Calculated properties

According to HSE06 ΔSCF on r2SCAN+rVV10 geometries, an N atom (in C8H23N4Ta; bonded to 2 C and Ta) of the adsorbed product of the step O-Ta(NMe2)4* + H → O-Ta(NMe2)3(NMeCH2)* + H2 (earlier: Ta(NMe2)5 binds at O-H and loses NMe2 as HNMe2) on α-cristobalite SiO$_2$ (101) with silanol number α$_{OH}$ = 4.9 nm⁻² (single silanols) (coverage 0.61 × 10¹⁴ cm⁻²) (remark: not checked against measurements; the product may have lower forms) has a N 1s core-level shift vs. N bonded to 2 C and Ta in gas-phase Ta(NMe2)5, averaged over 5 such atoms of 1.00 eV.
At the r2SCAN on HSE06 geometries level, a substitutional F impurity at the O site paired with a substitutional Mg impurity at the Ti site (FO–MgTi) in rutile TiO$_2$ (P4$_2$/mnm, tetragonal) (charge 0, spin 1/2, about C1 symmetry, nucleus: F with 1 Mg at 2.01 Å and 2 Ti at 2.09 to 2.11 Å, part of the defect, 2.6 Å from the atom with the most spin) (remark: this charge is never the stable one; in a test radical the isotropic part was over 25% off the all-electron value) shows an a$_{iso}$(¹⁹F) of -10.8 MHz and an anisotropic ¹⁹F hyperfine constant b (A∥ = a + 2b) of -1.66 MHz.
At the ωB97M-V/C-PCM//B3LYP-D4 level, the aqueous cleavage of the Si-Ge bond of Si(OH)-Ge at a corner of a ten-atom cage cut from silicon and capped with H, as on a (111) face, with Si elsewhere (a cluster model of SiGe) by water (direct pathway with no adduct intermediate, in pure water, 3 extra water molecules treated explicitly) (remark: this method missed its lab check) shows a G(reactant complex) − G(separated reactants) at 25 °C of 15.6 kJ mol⁻¹, a ΔG(separated reactants → intermediate) at 25 °C, with the bond cleaved and a new substituent on the central atom of 82.6 kJ mol⁻¹, a relative Gibbs energy of TS2 (hydrogen transfer, 25 °C, separated reactants as zero) of 80.0 kJ mol⁻¹ and a free energy of the product complex with respect to the isolated reactants at 25 °C of -33.3 kJ mol⁻¹.
At the ωB97M-V/C-PCM//B3LYP-D4 level, the aqueous cleavage of the As-O bond of As(OH)2-OAs(OH)2 (a cluster model of the native oxide of a III-V compound of As) by OH⁻ (associative pathway, 3 additional explicit waters, etchant concentration 1 mol/L) (remark: this method missed its lab check) shows a ΔG‡ at 25 °C (maximum rise in G from the reactants or any prior minimum) of 43.6 kJ mol⁻¹ and a log10 of the reaction rate per bond in 1/s from the Eyring equation at 25 °C with 1 M etchant of 5.1.
According to r2SCAN meta-GGA, Bi diffusion via vacancies in Os (P6$_3$/mmc, hexagonal) (substituting for Os, as a complex with a vacant Os site) has a q$_{Bader}$(Bi) at the transition state of 0.62 e, a magnetic moment of Bi at the transition state of 0 μB, a V$_{rel}$ (saddle point) of 7.1 Å^3 and a minimum Bi-Os distance at the transition state of 2.71 Å.
At the RPBE level, boundary diffusion of the substitutional-Ge/Ru-site-vacancy pair along the Σ3 (111) symmetric tilt boundary with [1-10] tilt axis in CsCl-type RuAl (remark: not checked against measurements; a path might leave an antisite behind) shows a ΔE$_m$ ([1-10]) of 2.02 eV, a ΔE$_m$ ([11-2]) of 2.02 eV, a lowest-direction migration energy relative to bulk of -0.25 eV and a migration barrier in the easiest direction minus the bulk's, plus the segregation energy of -1.64 eV.
According to PBEsol on r2SCAN+rVV10 geometries, a wurtzite AlN(0001) thin film sandwiched between RuAl(110) electrodes under short-circuit conditions (8 cation planes thick, CsCl-type RuAl strained to fit the film, abrupt single-domain model, polarized from bottom to top, with one N vacancy in the outermost layer at the bottom interface, one per 83 Å², neutral cell) (remark: not checked against measurements; the electrode is strained by up to 6.2%; an electrode reconstructed) has a VFE (uncorrected, relative to N$_2$ at 0 K) of 2.12 eV.
At the HSE06 hybrid DFT level, a missing arsenic atom near the interface of Al$_{0.25}$Ga$_{0.75}$As coherently grown on GaAs(001) (in the Al$_{0.25}$Ga$_{0.75}$As, 2.1 Å away from interface 1, site bonded to 1 aluminum and 3 gallium atoms) (remark: one site in one model; not converged with the cell's size; this method missed its lab check; includes rebonding) shows a ΔQ between the relaxed geometries of charge states +1 and -1 of 10.4 amu^½ Å.
According to r2SCAN on HSE06 geometries, a substitutional Pt atom paired with a Li interstitial defect ($\mathrm{Pt_{Si}}$–$\mathrm{Li_{i}}$) in Si (charge 0, spin 1/2, about C1 symmetry, nucleus: Si with 3 Si at 2.35 to 2.38 Å, 1 Pt at 2.36 Å and 1 Li at 2.67 Å, 2.36 Å from the atom with the most spin) (remark: the ground state is unsure; the isotropic part lacks core polarization) has a ²⁹Si a$_{iso}$ of -98.0 MHz and an anisotropic ²⁹Si hyperfine constant b (A∥ = a + 2b) of -19.2 MHz.
According to RPBE on r2SCAN geometries, Ag migration by the vacancy mechanism in RhAl (Pm-3m) (on Rh's site, paired with a vacancy of Rh, rich limits set by the pure elements or spontaneous vacancies, ignoring other compounds) (remark: the same calculation in r2SCAN missed its lab check; an upper bound; diffusion in real samples may be far faster) has an E$_a$ for diffusion, equilibrium c$_v$, Rh-rich of 4.53 eV and an E$_a$ for diffusion, equilibrium c$_v$, Al-rich of 2.94 eV.
According to rev-vdW-DF2, the band of the S-H stretch of weakly hydrogen-bonded SH bonded to Ge (one mode per cell) at the reacting site before the step S-H* + SiMe3(NMe2) → S-SiMe3* + HNMe2 on (2×1)-reconstructed Ge(100) surface with each dimer capped by one SH and one H and all SH on the same side of the row (cell area 1.3 nm²) (remark: not checked against measurements) has an infrared intensity per cell for polarization perpendicular to the surface of 0.1 km/mol.
At the RPBE//rev-vdW-DF2 level, HF adsorbed on Si-terminated tetragonal WSi2(112) precovered with 16.9 F per nm² (1.24 nm² cell) (remark: the same calculation in rev-vdW-DF2 missed its lab check on clean surfaces; the surface itself rearranges; the layer has a lower arrangement that the search missed; may include a further rebuilding of the surface) shows a chemisorption or physisorption energy (negative if bound) of -0.01 eV and a shift in adsorption energy vs. the clean surface (positive if weaker) of 0.07 eV.
According to rev-vdW-DF2, the band of the C-H stretch of CH3 bonded to C (the lower in wavenumber of 2 such; 2 modes per cell) at the reacting site after the step SiH3(NiPr2) → SiH3* + NiPr2* on bare Ru(0001) (1.0 nm² cell) (remark: such values missed their lab check in r2SCAN+rVV10; the product may have lower forms) has an intensity-weighted mean harmonic frequency of 2795 cm^-1.
According to ωB97M-V//ωB97X-D3(BJ), the gas-phase protolysis Ir(acac)(cod) + (CH3)2NNH2 → Ir(CH3N(CH3)NH)(cod) + Hacac (Hacac: acetylacetone (enol), acac: acetylacetonate, cod: 1,5-cyclooctadiene) (remark: this method missed its lab check on activation energies; the saddle lies below the separated products) has an enthalpy barrier at 298 K with respect to the free reactants on the singlet potential energy surface of 67.8 kJ mol⁻¹.
At the r2SCAN ΔSCF on r2SCAN+rVV10 geometries level, a surface O atom (bonded to Al, and to Ta of the adsorbate; accepting an H bond from O; 0.3 Å below the adsorbate-free surface's top heavy atom) beside reacted Ta(NtBu)(NEt2)3 (turned into C16H41N4Ta (with H2 from the slab, on O)) on amorphous Al$_2$O$_3$ bearing 7.2 OH groups per square nanometer (coverage 0.45 × 10¹⁴ cm⁻²) (remark: its lab check passed, but had no case like this; one small patch, and a learned potential made the glass; the surface is metastable, as it has a lower form; other products may be lower) shows a binding energy E$_b$ of the oxygen 1s level with respect to the vacuum level of the surface without adsorbates (calibrated to one measured line) of 534.88 eV, an O 1s chemical shift referenced to the substrate's own O 1s line of -1.15 eV, an O 1s BE shift from the substrate line (initial-state part only) of -0.51 eV and an O 1s core-level shift from the substrate line (final-state part only) of -0.64 eV.
According to DD-r2SCAN, a substitutional Ti impurity at the In site paired with a vacant In site (TiIn–VIn) in cubic In$_2$O$_3$ (In sites: CN = 6 to O, d$_{avg}$ = 2.18 Å, and CN = 6 to O, d$_{avg}$ = 2.19 Å, M = 2 μB (q = +2), 1 μB (q = +1)) (remark: the same atoms are lower as another defect; such values missed their lab check) has a luminescence band width at 0 K for capture of an electron by the defect with charge +2 of 0.49 eV.